{"compound": "MoSiC2", "space_group": "P3m1", "system": "substitutional nitrogen impurity at the carbon site (site 4 of 6), 1 in 24", "method": "DFT-PBEsol", "DOS within ~0.4 eV of EF [states/eV per atom]": 0.491}
{"compound": "yttrium titanium germanide YTiGe", "space_group": "P4/nmm", "method": "rev-vdW-DF2", "DOS within ~0.4 eV of EF [states/eV per atom]": 1.066}
{"compound": "Li4NiHg2Sn intermetallic", "space_group": "R3m", "system": "substitutional cobalt impurity at the nickel site, 1 in 4", "method": "DFT-PBEsol", "DOS within ~0.4 eV of EF [states/eV per atom]": 0.395, "spin polarization near EF [%]": -8.17, "total magnetic moment per cell [Bohr magnetons]": 0.734, "largest atomic spin magnetic moment [Bohr magnetons]": 0.718}
{"compound": "InAlSTe2", "system": "sheet", "method": "DFT (r2SCAN)", "DOS within ~0.4 eV of EF [states/eV per atom]": 0.256}
{"compound": "TaNbTe5Se3", "space_group": "P1", "method": "DFT-PBE", "DOS within ~0.4 eV of EF [states/eV per atom]": 0.321}
{"compound": "delta-HfN", "system": "substitutional zirconium impurity at the hafnium site, 12.5% Zr", "method": "DFT-PBE", "DOS within ~0.4 eV of EF [states/eV per atom]": 0.291}
{"compound": "Ti2SSe2Te", "space_group": "P3m1", "method": "rev-vdW-DF2", "DOS within ~0.4 eV of EF [states/eV per atom]": 0.622}
{"compound": "TiNbW2Al12 intermetallic", "space_group": "I4/mmm", "system": "neutral niobium-on-tungsten antisite defect, 32-atom cell", "method": "DFT-PBE", "DOS within ~0.4 eV of EF [states/eV per atom]": 0.268}